Q: What does r2SCAN on r2SCAN+rVV10 geometries give for a surface Hf atom (bonded to 6 O, and to Cl of the adsorbate; 1.9 Å below the adsorbate-free surface's top heavy atom; one of 2 alike) beside reacted PCl3 (split into Cl2P (on Hf and O) and Cl (on Hf)) on hydroxylated monoclinic HfO2(-111), with 2.3 terminal OH and 2.3 bridging OH per nm² (coverage 0.76 per nm²) (remark: other products may be lower)?
A: The ground-state QTAIM charge of Hf is 2.63 e and the Q_Bader of Hf (final state, incl. core-hole charge) is 2.77 e.